1. BHBr$_2$ on the (321) surface of molybdenum: detailed balance with unit sticking on optB88-vdW//rev-vdW-DF2 (remark: the same calculation in rev-vdW-DF2 missed its lab check on binding energies) log10 of the desorption rate constant in s⁻¹ at 200 °C -12.1, log10 of the desorption rate constant in s⁻¹ at 300 °C -7.1, log10 of the desorption rate constant in s⁻¹ at 400 °C -3.6
2. SiH$_3$OCH(CH$_2$N(CH$_3$)$_2$)(CH$_3$) adsorbed on the Si-terminated (111) surface of NiSi$_2$: detailed balance with unit sticking on rev-vdW-DF2 (remark: this method missed its lab check on binding energies; some starts fell apart, so it may be short-lived) log10 of the desorption rate constant in s⁻¹ at 200 °C 9.5, log10 of the desorption rate constant in s⁻¹ at 300 °C 10.9, log10 of the desorption rate constant in s⁻¹ at 400 °C 11.9
3. NiCp2 adsorbed on Ni(111): detailed balance with unit sticking on rev-vdW-DF2 (remark: this method missed its lab check on binding energies) log10 of the desorption rate constant in s⁻¹ at 200 °C -1.2, log10 of the desorption rate constant in s⁻¹ at 300 °C 2.0, log10 of the desorption rate constant in s⁻¹ at 400 °C 4.2
4. Rh(Me-amd)(CO)2 adsorbed on Al/Rh-terminated RhAl(110), Me-amd: N,N'-dimethylacetamidinate: detailed balance with unit sticking on RPBE//rev-vdW-DF2 (remark: the same calculation in rev-vdW-DF2 missed its lab check on binding energies) log10 of the desorption rate constant in s⁻¹ at 200 °C 10.0, log10 of the desorption rate constant in s⁻¹ at 300 °C 11.7, log10 of the desorption rate constant in s⁻¹ at 400 °C 12.9